Calculated properties

When AlGa<sub>3</sub>TiO<sub>8</sub> (Cm) is calculated with r²SCAN (remark: doubtful), the electron band mass is 1.62 mₑ.
We ran PBEsol on ScPb<sub>2</sub>NbO<sub>6</sub> (Amm2) (remark: doubtful) and found that its electron band mass is 1.01 mₑ.
When Zn<sub>2</sub>HgAsI<sub>3</sub> (Pm) is calculated with r²SCAN, the electron band mass is 0.17 mₑ.
When Mg<sub>5</sub>ZnS<sub>2</sub>Te<sub>4</sub> (P3m1) is calculated with r2SCAN+SOC, the electron band mass is 0.22 mₑ.
We ran LDA on CsAgSnCl6 (P312) and found that its electron band mass is 0.93 mₑ.
When Tl<sub>2</sub>HSBr (P4mm) is calculated with r2SCAN+SOC, the electron band mass is 0.39 mₑ.
We ran PBEsol on Mg<sub>5</sub>HgO<sub>6</sub> (P2/m) and found that its electron band mass is 0.29 mₑ.
We ran PBEsol on PbZn<sub>4</sub>Te<sub>2</sub>Se<sub>3</sub> (Cm) and found that its electron band mass is 0.92 mₑ.
When KNaSb<sub>2</sub>O<sub>4</sub> (C2) is calculated with PBEsol+D3(BJ), the electron band mass is 0.81 mₑ.
When Cd<sub>6</sub>HfO<sub>8</sub> (Fm-3m) is calculated with r²SCAN, the electron band mass is 0.20 mₑ.
We ran PBEsol on SrBaNBr (R-3m) and found that its electron band mass is 0.55 mₑ.
We ran AM05 on K2PdCl4 (P4/mmm) (remark: doubtful) and found that its electron band mass is 1.50 mₑ.
When Fr<sub>3</sub>TeSe (P-6) is calculated with rMGGAC (remark: doubtful), the electron band mass is 0.51 mₑ.
When MgPo (F-43m) is calculated with OFR2, the electron band mass is 0.11 mₑ.
We ran M11-L on Li<sub>3</sub>TaSe<sub>4</sub> (P-43m) (remark: doubtful) and found that its electron band mass is 1.37 mₑ.
We ran r²SCAN on Zn<sub>2</sub>Sb<sub>2</sub>O<sub>7</sub> (C2/m) and found that its electron band mass is 0.29 mₑ.